HISS predicts that a (1 0 0)-oriented surface of Ni2PtCo (No. 119) (5.4 Å thick layer) has a calculated Eg of 0.00 eV. HSE06 gives Bi2KRbO4 (No. 5) a closest atom–atom distance of 2.064 angstrom. MACE-MPA-0 (machine-learned potential) predicts that a Cl_Se center (site 2 of 2) in ordered ScSe0.75S0.25 (No. 65) (substitution level 1/12) has a substitution energy E_sub of 0.86 eV. HISS predicts that an ultrathin sheet of SnTiHfS6 (No. 8) (number of layers: 3) (remark: doubtful) has an ionisation energy of 7.45 eV. GGA-PBEsol gives a Sb_Si center in orthorhombic Bi2SiO5 (No. 36) (substitution level 1/4) a M_tot per cell of 1 μ_B and a maximum atom-resolved spin moment of 0.172 μ_B. GGA-PBEsol predicts that Ir5Cr (No. 65) (remark: without LO-TO splitting) has a highest phonon wavenumber at q = 0 (without LO–TO splitting) of 251 cm-1. SevenNet-l3i5 (machine-learned potential) gives a (1 0 0)-oriented surface of ZnO (No. 87) (8.2 Å thick layer) a surface energy per unit area of 0.53 J/m2. Experiment gives Bi2Se3 (R-3m) a band gap of 0.27 eV (tetradymite, 298 K). RS-DDH predicts that rhombohedral Bi2Se3 has a calculated width of the largest electronic gap close to EF of 0.688 eV and a calculated highest occupied to lowest unoccupied eigenvalue gap of 0.688 eV.